We ran PET-OMat-S (machine-learned potential) on ScAlPAs (space group Pmn2₁) (at the lattice parameters of InAlPAs) (remark: without LO-TO splitting) and found that its highest Γ-point phonon frequency is 375 cm-1.